Computed values

formula & symmetry & case & method & remark & result \\
\hline
K2NiF4-type Ca₂SiO₄ & I4/mmm & Mg atom occupying a Ca lattice site (Mg(Ca)), substitution level 1/10 & SevenNet-l3i5+D3(BJ) (machine-learned potential) & - & substitution energy 1.92 eV \\
Sc₂Pd₅Al & Pbam & W atom occupying a Sc lattice site (W(Sc)), substitution level 1/8 & HSE & - & density of states N(E) averaged over approximately EF ± 0.4 eV 0.493 states/eV per atom \\
CaPdMnGe₂ & I4̄m2 & - & GGA-PBEsol & without LO-TO splitting & highest phonon wavenumber at q = 0 (without LO–TO splitting) 241 1/cm \\
Au₅Ag₂ & C2/c & (001) face, 3.7 Å slab & r²SCAN & - & mean nearest-neighbour distance 2.753 angstrom; film thickness measured between the outermost atomic centers 2.595 angstrom; minimum atomic pair distance r_min 2.744 angstrom \\
ZrCoSi₃ & Cmmm & neutral Si vacancy (V(Si)) (site 3 of 3), supercell of 50 atoms & HSE & - & density of states N(E) averaged over approximately EF ± 0.4 eV 0.267 states/eV per atom \\
Mg₆ZrS₈ & I4/mmm & P atom occupying a S lattice site (P(S)) (6-fold site), substitution level 1/16 & DD-PBE0 & doubtful & theoretical largest energy gap near the Fermi level 1.868 eV; net spin magnetisation per cell 1 μB; largest atomic spin magnetic moment 0.284 μB \\
V₃Cu & Cmmm & - & rMS-RPBEl & - & density of states N(E) averaged over approximately EF ± 0.2 eV 0.909 states/eV per atom; Fermi velocity averaged over the Fermi surface 3.321 10⁵ m/s \\
GeSi₅N₈ & I4̄ & neutral native N interstitial (Nᵢ), supercell of 28 atoms & PBEsol+D3 & - & theoretical gap between the highest occupied and lowest unoccupied levels 0.204 eV \\
Ag2CuPTe4 & I-4 & neutral Ag vacancy (site 2 of 2), 32-atom cell & r²SCAN & - & mean radial shift ⟨Δr⟩ of the defect's first neighbours (negative if inward) -0.169 angstrom; largest displacement of a host atom 0.197 angstrom \\
Zr₈Ge₂C₃N₃ & P3̄m1 & neutral C on the N site (C(N)) (site 2 of 2), supercell of 48 atoms & HSE & - & density of states N(E) averaged over approximately EF ± 0.4 eV 0.241 states/eV per atom \\
Ru₃RhPt₂ & P3m1 & (112̄0) face, 8.1 Å slab & r²SCAN+D3(BJ) & - & γ_surf 3.44 J/m² \\
H2Pb3O3I2 & P-1 & neutral H vacancy, 40-atom cell, from the pure elements & HSE & doubtful: it includes the strain energy of another functional's geometry & formation enthalpy 2.57 eV \\